r2SCAN+rVV10 run on 6-atom Sn nucleus on a Pt(111) substrate, most stable isomer not lying flat on the surface (remark: the program warned about an electronic state) finished: closest Sn···Sn contact within the cluster = 2.94 Å, shortest bond length to surface Pt = 2.55 Å, Bader net charge on the supported cluster (positive = electron-deficient) = 3.29 e, ms of the cluster (Hirshfeld, net) = 0.0 μB, metal–support adhesion energy of the whole cluster, with the free cluster held in its adsorbed shape (positive if bound) = 17.86 eV